Task: estimate the r²SCAN-D4/SMD//B3LYP-D4 result for neutral Si–O bond hydrolysis in Si(OH)₃–OSiF₃ (SiO₂ cluster model) in water (+3 explicit H2O, pure H2O, associative) (remark: this method missed its lab check).
Answer: maximum Gibbs energy rise from the reactants or any minimum to a later transition state at 25 °C 64.8 kJ mol⁻¹ and log10 k (Eyring, per bond, k in s⁻¹, 25 °C, pure water) 1.4

Q: What does RPBE ΔSCF on r²SCAN+rVV10 geometries give for a Cl atom (in Cl3MoO; bonded to Mo, and to Al of the surface; Cl-Mo 2.52 Å, Cl-surface Al 2.44 Å) of reacted MoOCl4 (split into Cl3MoO (on Al and Ni) and Cl (on Al and Ni)) on clean NiAl(110) (adsorbed at a surface density of 1.08 × 10¹⁴ per cm²) (remark: not checked against measurements; other products may be lower)?
A: The Cl 2p3/2 core-level shift (CLS) from Cl bound to Mo in gas-phase MoOCl₄ after conversion to the vacuum scale by adding the adsorbate-free surface's work function is -2.51 eV.

Task: estimate the r²SCAN result for Ir on Si's site in beta-Si3N4 (P63/m) (net spin 1 μB at charge -2 and 0 μB at charge -3, in a metastable form at charge -2) (remark: the spin is unsure; such values missed their lab check).
Answer: structural relaxation energy of the q = -2 state from the atomic positions of the q = -3 state 1.43 eV and structural relaxation energy of the q = -3 state from the atomic positions of the q = -2 state 1.02 eV

Q: What does one-shot HSE06 on r²SCAN+rVV10 orbitals and geometries give for a free-standing (-111) film of 5 cation layers cut from monoclinic (P21/c) Hf0.5Zr0.5O2 (Hf and Zr in alternate planes, with 4 × (O replaced by NH) on each face per 44 Å² cell) (remark: not checked against measurements; sensitive to the arrangement of H)?
A: The Δ(E_vac − E_VBM) relative to the bare film (bulk VBM, mean of the two faces) is -2.01 eV.

When HfN (Fm-3m) is measured, the formation enthalpy is -88.2 kcal/mol (B1, 298 K).
Q: What does RPBE on rescaled r²SCAN geometries give for hafnium mononitride (HfN) (Fm-3m)?
A: The formation energy from the elements is -1.5 eV/atom.

Q: What does GGA-PBEsol give for RP-phase Sr₃Ti₂O₇ co-doped with 1 La at the Sr site and 1 Al at the Ti site per 2 f.u. (lowest arrangement found, stress-free, space group Pm, the ideal Ruddlesden-Popper cell's axes a ≤ b, single domain at 0 K and fixed strain) (remark: the same calculation in r2SCAN+rVV10 missed its lab check; functionals disagree on whether it's polar; seems to include a switch that may be irreversible; the cell is polar, so this may be a frozen ferroelectric's response)?
A: The large-signal ε_r (E ∥ b, ±1 MV/cm) is 79.1, the change in b-axis polarization from 0 to 1 MV/cm, for the stiffer sign of the field is 5.84 μC cm⁻², the stored energy density at 1 MV/cm along the b axis for the stiffer field polarity is 2.80 J/cm³, the P_ind along b at 1 MV/cm (softer field polarity) is 8.00 μC cm⁻² and the energy storage density at 1 MV/cm along b, in the softer direction is 2.92 J/cm³.

Q: What does a collision-limit estimate on PBE0-D3(BJ) give for the gas-phase reaction Li(OtBu) → Li + OtBu (remark: not checked against measurements)?
A: The log10 of the upper-bound first-order rate constant (s⁻¹) in the high-pressure limit at 200 °C is -22.5, the log10 of the upper-bound first-order rate constant (s⁻¹) in the high-pressure limit at 300 °C is -15.6 and the log10 of the upper-bound first-order rate constant (s⁻¹) in the high-pressure limit at 400 °C is -10.8.

Task: estimate the r²SCAN with a full core hole result for an O atom (neighbours Zn at 1.91 Å (which has 4 O), Zn at 1.95 Å (4 O), In at 2.09 Å (6 O)) in a-InZnO (In:Zn = 1:1) (quenched sample no. 2, free of defects, convolved with a 1 eV broadening function, energies calibrated on the observed peak of ZnO) (remark: not checked against measurements; a learned potential made the glass).
Answer: peak absorption cross section at the oxygen K edge (1st peak out of 3) 0.84 Mb, X-ray absorption cross-section σ at the 2nd of 3 O K-edge peaks 0.68 Mb and O K-edge absorption cross section at the 3rd of 3 peaks 0.46 Mb